Computed values

low-density a-InGaZnO4 (ρ = 4.75 g/cm³), O atom (bonded to 3 Ga; 3.96 Å from the defect) at interstitial H (charge -1; as a hydroxyl; nearest metals Zn at 2.5 Å, In at 2.8 Å, Ga at 2.9 Å, In at 2.9 Å and Ga at 3.5 Å) | HSE06 on r²SCAN geometries (remark: such values missed their lab check; a learned potential made the glass; it may ionize in a larger cell; metals trap two of the electrons, and in HSE06 such forms are almost never as stable as charge +1; includes a lasting rearrangement of the glass) | quadrupole coupling C_Q of ¹⁷O: 5.09 MHz